Computed values

amorphous SiO2 surface with 4.1 OH groups per nm², band of the antisymmetric C-H stretch of CH2 bonded to C and O (mixed with the antisymmetric C-H stretch of CH3 bonded to C; one mode per cell) at the reacting site after the step O-H* + SiMe3(OEt) → O-SiMe2(OEt)* + CH4, 1.5 nm² per periodic cell; rev-vdW-DF2 (remark: such values missed their lab check in r2SCAN+rVV10; one small patch, and a learned potential made the glass; the product may have lower forms); harmonic wavenumber 3000 cm^-1